the gas-phase dissociation Fe(CO)3(thf)⁻ → Fe(CO)2(thf)⁻ + CO (thf: tetrahydrofuran) was studied in ωB97M-V//ωB97X-D3(BJ) (remark: not checked against measurements; spin-contaminated; a ground state's spin is unsure), where its dissociation energy at 0 K equals 1.72 eV.

Within ωB97M-V//ωB97X-D3(BJ), the gas-phase dissociation Pt(MeCp)Me2(NH2)⁺ → PtMe2(NH2)⁺ + MeCp (remark: not checked against measurements) is found to have a dissociation energy at 0 K of 3.08 eV.

Within ωB97M-V//ωB97X-D3(BJ), the gas-phase dissociation Cr(C2Me2)(CO)4⁺ → Cr(CO)4 + MeC≡CMe⁺ (C2Me2: 2-butyne) (remark: not checked against measurements; far from the other functionals) is found to have a dissociation energy at 0 K of 4.08 eV.

the gas-phase dissociation Hf(OMe)4(thf)⁺ → Hf(OMe)3(thf)⁺ + OCH3 (thf: tetrahydrofuran) was studied in ωB97M-V//ωB97X-D3(BJ) (remark: not checked against measurements), where its dissociation energy at 0 K equals 0.96 eV.

the gas-phase dissociation MoO2H(iPr-amd)⁺ (rearranged) → MoO2H⁺ (rearranged) + iPr-amd (iPr-amd: N,N'-diisopropylacetamidinato) was studied in ωB97M-V//ωB97X-D3(BJ) (remark: not checked against measurements), where its dissociation energy at 0 K equals 6.22 eV.

bond cleavage in gaseous LaCl3(CO)⁻ yielding LaCl2(CO)⁻ and a neutral Cl atom was studied in ωB97M-V//ωB97X-D3(BJ) (remark: not checked against measurements), where its dissociation energy at 0 K equals 5.61 eV.

Within ωB97M-V//ωB97X-D3(BJ), the gas-phase dissociation CuF(dmap)⁺ → CuF + dmap⁺ (rearranged) (dmap: 1-dimethylamino-2-propoxo) (remark: not checked against measurements; a ground state's spin is unsure; the ion is at best metastable) is found to have a dissociation energy at 0 K of -0.92 eV.

the gas-phase dissociation NbPhF4⁺ → NbPhF3⁺ + F was studied in ωB97M-V//ωB97X-D3(BJ) (remark: not checked against measurements), where its dissociation energy at 0 K equals 3.25 eV.

the gas-phase dissociation Ge(dmae)2⁺ → Ge(dmae)⁺ + dmae (dmae: 2-dimethylaminoethoxo) was studied in ωB97M-V//ωB97X-D3(BJ) (remark: not checked against measurements), where its dissociation energy at 0 K equals 2.88 eV.

Within ωB97M-V//ωB97X-D3(BJ), the gas-phase dissociation Nb(iPr)Cl4⁺ → Nb(iPr)Cl3⁺ + Cl (remark: not checked against measurements) is found to have a dissociation energy at 0 K of 1.81 eV.

the gas-phase dissociation MoCl(NCMe)2⁻ → Mo(NCMe)2⁻ + Cl (NCMe: acetonitrile) was studied in ωB97M-V//ωB97X-D3(BJ) (remark: not checked against measurements; the ion may have a lower form), where its dissociation energy at 0 K equals 4.83 eV.

the gas-phase dissociation Mg(OH)(acac)⁻ → Mg(OH) + acac⁻ (acac: acetylacetonato) was studied in ωB97M-V//ωB97X-D3(BJ) (remark: not checked against measurements), where its dissociation energy at 0 K equals 2.74 eV.

Within ωB97M-V//ωB97X-D3(BJ), the gas-phase dissociation Mg(NHMe)(NEtMe)⁻ → Mg(NEtMe) + NHMe⁻ (remark: not checked against measurements) is found to have a dissociation energy at 0 K of 3.03 eV.

the gas-phase dissociation CoCp(CO)(py)⁻ → Co(CO)(py)⁻ + Cp (py: pyridine) was studied in ωB97M-V//ωB97X-D3(BJ) (remark: not checked against measurements; spin-contaminated; a ground state's spin is unsure), where its dissociation energy at 0 K equals 2.77 eV.

Within ωB97M-V//ωB97X-D3(BJ), the gas-phase dissociation TiCl4(thf)⁺ → TiCl4 + THF⁺ (thf: tetrahydrofuran) (remark: not checked against measurements) is found to have a dissociation energy at 0 K of 0.34 eV.

Within ωB97M-V//ωB97X-D3(BJ), the gas-phase dissociation TeMe(NHtBu)⁺ → Te(NHtBu)⁺ + CH3 (remark: not checked against measurements; a ground state's spin is unsure; spin-contaminated; the ion is at best metastable) is found to have a dissociation energy at 0 K of 2.50 eV.

the gas-phase dissociation ScH(OiPr)2⁺ (rearranged) → Sc(OiPr)2⁺ + H was studied in ωB97M-V//ωB97X-D3(BJ) (remark: not checked against measurements), where its dissociation energy at 0 K equals 1.33 eV.

the gas-phase dissociation IrCp(CO)(thf)⁺ → IrCp(CO) + THF⁺ (thf: tetrahydrofuran) was studied in ωB97M-V//ωB97X-D3(BJ) (remark: not checked against measurements; a ground state's spin is unsure), where its dissociation energy at 0 K equals 4.57 eV.

the gas-phase dissociation La(NH2)(OiPr)2⁻ → La(NH2)(OiPr) + OiPr⁻ was studied in ωB97M-V//ωB97X-D3(BJ) (remark: not checked against measurements), where its dissociation energy at 0 K equals 3.41 eV.

Within ωB97M-V//ωB97X-D3(BJ), the gas-phase dissociation Sc(NHMe)3⁺ → Sc(NHMe)2⁺ + NHMe (remark: not checked against measurements) is found to have a dissociation energy at 0 K of 1.90 eV.

the gas-phase dissociation V(NtBu)H3⁻ → V(NtBu)H2 + H⁻ was studied in ωB97M-V//ωB97X-D3(BJ) (remark: not checked against measurements; unsure, as CCSD(T) disagrees; the double hybrid and the other functionals disagree), where its dissociation energy at 0 K equals 3.29 eV.

the gas-phase dissociation MnCp(CO)(CNMe)⁺ → MnCp(CNMe)⁺ + CO (CNMe: methyl isocyanide) was studied in ωB97M-V//ωB97X-D3(BJ) (remark: not checked against measurements; a ground state's spin is unsure), where its dissociation energy at 0 K equals 0.27 eV.

the gas-phase dissociation FeCpEt(CO)2⁻ → FeEt(CO)2⁻ (rearranged) + Cp was studied in ωB97M-V//ωB97X-D3(BJ) (remark: not checked against measurements; the double hybrid and the other functionals disagree; spin-contaminated), where its dissociation energy at 0 K equals 2.39 eV.

the gas-phase dissociation SiCl3(NMe2)⁺ → SiCl3 + NMe2⁺ (rearranged) was studied in ωB97M-V//ωB97X-D3(BJ) (remark: not checked against measurements), where its dissociation energy at 0 K equals 1.41 eV.